Calculated properties

formula; symmetry; system; functional; remark; result; experimental value
Mg8Pd2Sn3; Cmmm; (100) surface, 13.0 Å film; optB86b-vdW; doubtful; N(E) within ~0.2 eV of E_F 0.356 states/eV per atom; -
SnGe8C; R3m, no. 160; (11-20) slab, slab thickness = 5.9 Å; HSE06 hybrid DFT; -; N(E) within ~0.2 eV of E_F 0.176 states/eV per atom; -
Zr2Ru3PdSi3; Amm2; (010) surface, 10.9 Å film; HSE06 hybrid DFT; -; N(E) within ~0.2 eV of E_F 0.442 states/eV per atom; -
PdNiF2; R-3m, no. 166; -; r2SCAN meta-GGA; -; "N(E) within ~0.2 eV of E_F 0.722 states/eV per atom; ⟨v_F⟩ 2.004 10⁵ m/s; electron spin polarization in an energy window around E_F 2.74 %; maximum site-projected spin moment 1.561 Bohr magnetons"; -
AuNiSb; F-43m, no. 216; (110) slab, slab thickness = 6.4 Å; MS-B86bl; doubtful; N(E) within ~0.2 eV of E_F 0.564 states/eV per atom; -
NbWS2Te2; Cm, no. 8; isolated sheet, layer count 2; TM; -; N(E) within ~0.2 eV of E_F 0.611 states/eV per atom; -
CaAuAgIn; F-43m; (110) surface, 9.8 Å film; DFT-LDA; doubtful; N(E) within ~0.2 eV of E_F 0.518 states/eV per atom; -
Hf3P; I-4; (110) surface, 15.0 Å film; MGGAC; -; N(E) within ~0.2 eV of E_F 0.658 states/eV per atom; -
MgGa; Cmcm, no. 63; (001) slab, slab thickness = 10.3 Å; TM; doubtful; N(E) within ~0.2 eV of E_F 0.450 states/eV per atom; -
TaW2Mo; Immm, no. 71; -; OFR2; -; "N(E) within ~0.2 eV of E_F 0.409 states/eV per atom; ⟨v_F⟩ 7.535 10⁵ m/s"; -
MgYPd; P-62m; (10-10) surface, 12.8 Å film; r2SCAN meta-GGA; -; N(E) within ~0.2 eV of E_F 0.822 states/eV per atom; -
Ca3Mg2Al; -; (110) slab, t ≈ 11 Å, outermost Ca atoms replaced with Ba; r2SCAN meta-GGA; -; N(E) within ~0.2 eV of E_F 0.732 states/eV per atom; -
VPd5; Cmmm; (010) surface, 17.1 Å film; r2SCAN meta-GGA; -; "N(E) within ~0.2 eV of E_F 0.967 states/eV per atom; electron spin polarization in an energy window around E_F 39.92 %; maximum site-projected spin moment 1.564 Bohr magnetons"; -
ZrCu2Si2; I4/mmm, no. 139; -; DFT (PBEsol); -; "N(E) within ~0.2 eV of E_F 0.254 states/eV per atom; G_VRH 75.84 GPa; modulus of elasticity (Hill average) 196.2 GPa; elastic constant C11 242.5 GPa; elastic constant C12 105.2 GPa; elastic constant C13 117.9 GPa"; -
Ru3GeSi2; P4/mmm, no. 123; -; r2SCAN-L; -; N(E) within ~0.2 eV of E_F 0.160 states/eV per atom; -
UPS; P4/nmm, no. 129; -; HSE06 hybrid DFT; -; "N(E) within ~0.2 eV of E_F 0.294 states/eV per atom; electron spin polarization in an energy window around E_F 22.51 %; maximum site-projected spin moment 1.880 Bohr magnetons"; ordered moment = 1.6 μB (ZrSiS type, for U)
Heusler ScPd2Al; Fm-3m; (110) surface, 4.5 Å film; vdW-DF-cx; -; N(E) within ~0.2 eV of E_F 0.563 states/eV per atom; -
TiNb2Ga2; -; (100) film, about 14 Å thick (on the ordered crystal's own axes), with Ge for the outermost Ga; DFT (PBEsol); -; "N(E) within ~0.2 eV of E_F 0.856 states/eV per atom; electron spin polarization in an energy window around E_F -0.93 %; maximum site-projected spin moment 0.390 Bohr magnetons"; -
Ag5In4; P-1; (010) surface, 9.1 Å film; r2SCAN meta-GGA; -; N(E) within ~0.2 eV of E_F 0.351 states/eV per atom; -
MnIr4; I4/m, no. 87; (001) slab, slab thickness = 3.8 Å; DFT (PBEsol); "not the ground state; doubtful"; "N(E) within ~0.2 eV of E_F 1.529 states/eV per atom; electron spin polarization in an energy window around E_F 2.68 %"; -
Sc4Ir2Si; -; (0001) film, about 15 Å thick (on the ordered crystal's own axes), with Ti for the outermost Sc; MS-B86bl; -; "N(E) within ~0.2 eV of E_F 0.448 states/eV per atom; electron spin polarization in an energy window around E_F -18.77 %; maximum site-projected spin moment 0.672 Bohr magnetons"; -
Bi2SbTe; R-3m; (10-10) surface, 8.0 Å film; optB86b-vdW; doubtful; N(E) within ~0.2 eV of E_F 0.497 states/eV per atom; -
Fe2Pd8Au; -; (001) slab, with a thickness of about 12 Å, orientation given in the ordered crystal's own axes; r2SCAN meta-GGA; -; "N(E) within ~0.2 eV of E_F 0.594 states/eV per atom; electron spin polarization in an energy window around E_F -50.21 %; maximum site-projected spin moment 3.623 Bohr magnetons"; -
Zr8Si; I4/mmm; (001) surface, 8.4 Å film; rMS-RPBEl; -; N(E) within ~0.2 eV of E_F 1.352 states/eV per atom; -